Formula & Symmetry & Case & Method & Result \\
\hline
HgCaC4 & Fmmm & - & r²SCAN+rVV10 & volume 14.1 Å³ per atom \\
Ta4Si3O16 & I-43m & - & r2SCAN & volume 11.5 Å³ per atom \\
IrRu2Re & Cmcm & - & r2SCAN & mass per unit volume 17.36 g/cm^3; energy above the convex hull of competing phases -28 meV per atom; cohesive energy (E_coh) 7.01 eV atom⁻¹; total density of states (TDOS) at EF 0.51 per eV per atom \\
Pt4CdGa4Si3 & R3m & - & revTPSS & net magnetization 0.00 μB/atom \\
Zr2ON2 & Pnma & (010) surface & PBEsol & surface energy per unit area 1.24 J/m² \\
Zr3C2Sb2(0001) & R-3m & - & r2SCAN & work function Φ 4.89 eV \\
Co5Na2O10(001) & P-1 & - & r²SCAN+U+rVV10 & ionization energy 3.68 eV \\
Ti2Fe2Ru2AlSiH & Pmmm & - & r2SCAN & mass per unit volume 7.35 g/cm^3; energy above the convex hull of competing phases 186 meV per atom; cohesive energy (E_coh) 5.12 eV atom⁻¹; total density of states (TDOS) at EF 0.04 per eV per atom \\
CdMo6B6 & I-4m2 & - & r2SCAN & heat of formation -0.45 eV atom⁻¹ \\
Ca5Al2As6 & Pbam & - & r²SCAN+rVV10 & mass per unit volume 3.80 g/cm^3; energy above the convex hull of competing phases -3 meV per atom; cohesive energy (E_coh) 4.04 eV atom⁻¹ \\
Tb2BaO4 & P21/m & - & r2SCAN & elongation of the Wulff shape 1.06; degree of flatness of the equilibrium particle shape 1.75; relative area of the most exposed facet family in the Wulff construction 44 %; mean surface energy of the equilibrium morphology 0.98 J/m²; formation energy of a 5 nm nanoparticle -3.426 eV atom⁻¹ \\
Pt6Ni3Co2 & I4/mmm & - & PBEsol & heat of formation -0.08 eV atom⁻¹ \\